Simulation summary

r²SCAN run on MgCu5S3Te3 [P3m1] finished: theoretical density = 5.270 g/cc, avg. NN distance rNN = 2.337 Å, cell length a = 3.795 Å, unit-cell parameter c = 20.74 Å, mean Cu-site bond distance (CN = 4) = 2.401 Å
GGA-PBEsol run on ZrTiPt10P2 [I4/mmm, no. 139] finished: ΔHf = -0.76 eV per atom